{"compound": "non-crystalline In-Ga oxide of metal composition In:Ga = 2:1", "system": "O atom (bonded to 3 In and 1 Ga; 3.02 Å from the defect) at interstitial H (charge -1; as a hydroxyl; nearest metals Ga at 2.4 Å, In at 2.5 Å, In at 2.7 Å, In at 2.9 Å and In at 3.0 Å)", "method": "r²SCAN", "remark": "not checked against measurements; a learned potential made the glass; the structure isn't a minimum in HSE06; it may ionize in a larger cell; metals trap two of the electrons, and in HSE06 such forms are almost never as stable as charge +1; without the cell's charged background, about 0.2 eV higher per unit of positive charge; with the core hole its sign may differ", "O 1s XPS binding energy shift (initial-state approximation) referenced to the mean of all O sites in the defect-free film [eV]": -0.27, "initial-state chemical shift of the O 1s XPS binding energy from the same atom's defect-free value [eV]": -0.28}
{"compound": "non-crystalline Ga-Zn oxide of metal composition Ga:Zn = 1:2", "system": "O atom (neighbours Ga at 1.86 Å (which has 4 O), Ga at 1.91 Å (5 O), Zn at 1.94 Å (4 O)), non-defective cell, melt-quench realization 6", "method": "r²SCAN", "remark": "not checked against measurements; a learned potential made the glass", "O 1s XPS binding energy shift (initial-state approximation) referenced to the mean of all O sites in the defect-free film [eV]": 0.01}
{"compound": "non-crystalline Ga-Zn oxide of metal composition Ga:Zn = 5:1", "system": "O atom (bonded to 3 Ga; 3.70 Å from the defect) at interstitial H (charge +1; as a hydroxyl; nearest metals Ga at 2.5 Å, Ga at 2.6 Å, Ga at 2.6 Å, Ga at 2.7 Å and Ga at 3.3 Å)", "method": "r²SCAN", "remark": "not checked against measurements; a learned potential made the glass; includes a lasting rearrangement of the glass; without the cell's charged background, about 0.2 eV higher per unit of positive charge; with the core hole its sign may differ", "O 1s XPS binding energy shift (initial-state approximation) referenced to the mean of all O sites in the defect-free film [eV]": -0.67, "initial-state chemical shift of the O 1s XPS binding energy from the same atom's defect-free value [eV]": -0.46}
{"compound": "amorphous mixed oxide of indium, gallium and zinc in the atomic proportions 2:3:1", "system": "O atom (bonded to 2 In and 1 Ga; 3.11 Å from the defect) at interstitial H (charge -1; as a hydroxyl; nearest metals Ga at 2.3 Å, Zn at 2.5 Å, Zn at 2.8 Å, Ga at 2.9 Å and In at 2.9 Å)", "method": "r²SCAN", "remark": "not checked against measurements; a learned potential made the glass; it may ionize in a larger cell; metals trap two of the electrons, and in HSE06 such forms are almost never as stable as charge +1; without the cell's charged background, about 0.2 eV higher per unit of positive charge; with the core hole its sign may differ", "O 1s XPS binding energy shift (initial-state approximation) referenced to the mean of all O sites in the defect-free film [eV]": -0.35, "initial-state chemical shift of the O 1s XPS binding energy from the same atom's defect-free value [eV]": -0.36}
{"compound": "non-crystalline Ga-Zn oxide of metal composition Ga:Zn = 1:1", "system": "O atom (bonded to 2 Ga and 1 Zn; to 2 Ga and 2 Zn without the defect; 3.58 Å from the defect) at interstitial H (charge -1; as a hydroxyl; nearest metals Zn at 2.4 Å, Zn at 2.5 Å, Ga at 2.6 Å, Zn at 2.7 Å and Ga at 2.9 Å)", "method": "r²SCAN", "remark": "not checked against measurements; a learned potential made the glass; metals trap two of the electrons; without the cell's charged background, about 0.2 eV higher per unit of positive charge; with the core hole its sign may differ", "O 1s XPS binding energy shift (initial-state approximation) referenced to the mean of all O sites in the defect-free film [eV]": -0.04, "initial-state chemical shift of the O 1s XPS binding energy from the same atom's defect-free value [eV]": -0.47}
{"compound": "amorphous mixed oxide of indium, gallium and zinc in the atomic proportions 1:2:1", "system": "O atom (bonded to 2 Ga and 1 Zn; 3.02 Å from the defect) at an O vacancy holding one H (charge -1; as H on metal; the missing O was bonded to 1 In, 1 Ga and 1 Zn; nearest metals Ga at 1.8 Å, Zn at 2.1 Å, In at 2.6 Å, Zn at 3.0 Å and Ga at 3.2 Å)", "method": "r²SCAN", "remark": "not checked against measurements; a learned potential made the glass; it may ionize in a larger cell; metals trap two of the electrons, and in HSE06 such forms are almost never as stable as charge +1; without the cell's charged background, about 0.2 eV higher per unit of positive charge; with the core hole its sign may differ", "O 1s XPS binding energy shift (initial-state approximation) referenced to the mean of all O sites in the defect-free film [eV]": -0.10, "initial-state chemical shift of the O 1s XPS binding energy from the same atom's defect-free value [eV]": 0.01}
{"compound": "non-crystalline In-Zn oxide of metal composition In:Zn = 1:2", "system": "O atom (bonded to 4 Zn; 3.43 Å from the defect) at an O vacancy (charge +2; the missing O was bonded to 1 In and 3 Zn; nearest metals Zn at 1.9 Å, Zn at 2.3 Å, In at 2.3 Å, Zn at 2.6 Å and Zn at 2.9 Å)", "method": "r²SCAN", "remark": "not checked against measurements; a learned potential made the glass; without the cell's charged background, about 0.2 eV higher per unit of positive charge; with the core hole its sign may differ", "O 1s XPS binding energy shift (initial-state approximation) referenced to the mean of all O sites in the defect-free film [eV]": 0.05, "initial-state chemical shift of the O 1s XPS binding energy from the same atom's defect-free value [eV]": -0.07}
{"compound": "amorphous In-Ga oxide (In:Ga = 1:2)", "system": "O atom (bonded to 2 In and 1 Ga; 2.08 Å from the defect) at an O vacancy with two H 3.5 and 4.1 Å away (charge 0; as two H on metals; the missing O was bonded to 1 In and 2 Ga; the metals nearest to the vacant site are Ga at 2.0 Å, In at 2.0 Å, Ga at 2.3 Å, In at 3.0 Å and In at 3.5 Å)", "method": "r²SCAN", "remark": "not checked against measurements; a learned potential made the glass; with the core hole its sign may differ", "O 1s XPS binding energy shift (initial-state approximation) referenced to the mean of all O sites in the defect-free film [eV]": 0.33, "initial-state chemical shift of the O 1s XPS binding energy from the same atom's defect-free value [eV]": 0.09}
{"compound": "non-crystalline In-Zn oxide of metal composition In:Zn = 1:3", "system": "O atom (bonded to 4 Zn; 3.97 Å from the defect) at interstitial H (charge -1; as a hydroxyl; nearest metals Zn at 2.4 Å, Zn at 2.7 Å, Zn at 2.7 Å, In at 2.8 Å and In at 2.9 Å)", "method": "r²SCAN", "remark": "not checked against measurements; a learned potential made the glass; it may ionize in a larger cell; metals trap two of the electrons, and in HSE06 such forms are almost never as stable as charge +1; includes a lasting rearrangement of the glass; without the cell's charged background, about 0.2 eV higher per unit of positive charge; with the core hole its sign may differ", "O 1s XPS binding energy shift (initial-state approximation) referenced to the mean of all O sites in the defect-free film [eV]": 0.09, "initial-state chemical shift of the O 1s XPS binding energy from the same atom's defect-free value [eV]": -0.01}
{"compound": "non-crystalline In-Ga oxide of metal composition In:Ga = 1:5", "system": "O atom (bonded to 3 Ga; 3.20 Å from the defect) at an O vacancy with one H 3.0 Å away (charge -1; as H on metal; the missing O was bonded to 3 Ga; the metals nearest to the vacant site are Ga at 1.4 Å, Ga at 1.7 Å, Ga at 2.2 Å, Ga at 3.5 Å and Ga at 3.5 Å)", "method": "r²SCAN", "remark": "not checked against measurements; a learned potential made the glass; metals trap two of the electrons, and in HSE06 such forms are almost never as stable as charge +1; includes a lasting rearrangement of the glass; without the cell's charged background, about 0.2 eV higher per unit of positive charge; with the core hole its sign may differ", "O 1s XPS binding energy shift (initial-state approximation) referenced to the mean of all O sites in the defect-free film [eV]": -0.04, "initial-state chemical shift of the O 1s XPS binding energy from the same atom's defect-free value [eV]": -0.05}
{"compound": "amorphous mixed oxide of indium, gallium and zinc in the atomic proportions 5:1:3", "system": "O atom (bonded to 3 In and 1 Zn; 3.12 Å from the defect) at interstitial H (charge -1; as a hydroxyl; nearest metals Zn at 2.3 Å, In at 2.6 Å, Ga at 2.8 Å, In at 2.9 Å and Zn at 3.0 Å)", "method": "r²SCAN", "remark": "not checked against measurements; a learned potential made the glass; it may ionize in a larger cell; metals trap two of the electrons, and in HSE06 such forms are almost never as stable as charge +1; without the cell's charged background, about 0.2 eV higher per unit of positive charge; with the core hole its sign may differ", "O 1s XPS binding energy shift (initial-state approximation) referenced to the mean of all O sites in the defect-free film [eV]": 0.25, "initial-state chemical shift of the O 1s XPS binding energy from the same atom's defect-free value [eV]": -0.05}
{"compound": "amorphous mixed oxide of indium, gallium and zinc in the atomic proportions 1:3:6", "system": "O atom (bonded to 1 In, 1 Ga and 1 Zn; 3.05 Å from the defect) at an O vacancy with one H 2.9 Å away (charge -1; as H on metal; the missing O was bonded to 1 Ga and 3 Zn; the metals nearest to the vacant site are Zn at 1.7 Å, Ga at 1.7 Å, Zn at 1.7 Å, Zn at 2.6 Å and Zn at 2.9 Å)", "method": "r²SCAN", "remark": "not checked against measurements; a learned potential made the glass; metals trap two of the electrons, and in HSE06 such forms are almost never as stable as charge +1; without the cell's charged background, about 0.2 eV higher per unit of positive charge; with the core hole its sign may differ", "O 1s XPS binding energy shift (initial-state approximation) referenced to the mean of all O sites in the defect-free film [eV]": -0.20, "initial-state chemical shift of the O 1s XPS binding energy from the same atom's defect-free value [eV]": -0.24}
{"compound": "amorphous mixed oxide of indium, gallium and zinc in the atomic proportions 3:2:1", "system": "O atom (bonded to 3 In and 1 Ga; 3.65 Å from the defect) at an O vacancy (charge +2; the missing O was bonded to 4 In; nearest metals In at 2.3 Å, In at 2.4 Å, In at 2.6 Å, In at 2.7 Å and Ga at 3.3 Å)", "method": "r²SCAN", "remark": "not checked against measurements; a learned potential made the glass; the structure isn't a minimum in HSE06; without the cell's charged background, about 0.2 eV higher per unit of positive charge; with the core hole its sign may differ", "O 1s XPS binding energy shift (initial-state approximation) referenced to the mean of all O sites in the defect-free film [eV]": -0.52, "initial-state chemical shift of the O 1s XPS binding energy from the same atom's defect-free value [eV]": 0.17}
{"compound": "non-crystalline In-Zn oxide of metal composition In:Zn = 2:1", "system": "O atom (bonded to 3 In and 1 Zn; 2.81 Å from the defect) at interstitial H (charge -1; as a hydroxyl; nearest metals Zn at 2.5 Å, In at 2.5 Å, Zn at 2.5 Å, In at 2.9 Å and Zn at 3.1 Å)", "method": "r²SCAN", "remark": "not checked against measurements; a learned potential made the glass; it may ionize in a larger cell; metals trap two of the electrons, and in HSE06 such forms are almost never as stable as charge +1; without the cell's charged background, about 0.2 eV higher per unit of positive charge; with the core hole its sign may differ", "O 1s XPS binding energy shift (initial-state approximation) referenced to the mean of all O sites in the defect-free film [eV]": -0.60, "initial-state chemical shift of the O 1s XPS binding energy from the same atom's defect-free value [eV]": 0.01}
{"compound": "amorphous In-Ga oxide (In:Ga = 1:1)", "system": "O atom (bonded to 1 In and 2 Ga; to 2 In and 1 Ga without the defect; 3.98 Å from the defect) at interstitial H (charge -1; as a hydroxyl; nearest metals Ga at 2.4 Å, In at 2.7 Å, In at 2.8 Å, Ga at 3.0 Å and Ga at 3.1 Å)", "method": "r²SCAN", "remark": "not checked against measurements; a learned potential made the glass; it may ionize in a larger cell; metals trap two of the electrons, and in HSE06 such forms are almost never as stable as charge +1; without the cell's charged background, about 0.2 eV higher per unit of positive charge; with the core hole its sign may differ", "O 1s XPS binding energy shift (initial-state approximation) referenced to the mean of all O sites in the defect-free film [eV]": 0.26, "initial-state chemical shift of the O 1s XPS binding energy from the same atom's defect-free value [eV]": 0.27}
{"compound": "non-crystalline In-Zn oxide of metal composition In:Zn = 5:1", "system": "O atom (bonded to 4 In; 3.10 Å from the defect) at an O vacancy (charge 0; the missing O was bonded to 3 In; nearest metals In at 1.6 Å, In at 1.9 Å, In at 2.1 Å, In at 3.6 Å and In at 3.6 Å)", "method": "r²SCAN", "remark": "not checked against measurements; a learned potential made the glass; with the core hole its sign may differ", "O 1s XPS binding energy shift (initial-state approximation) referenced to the mean of all O sites in the defect-free film [eV]": 0.33, "initial-state chemical shift of the O 1s XPS binding energy from the same atom's defect-free value [eV]": -0.16}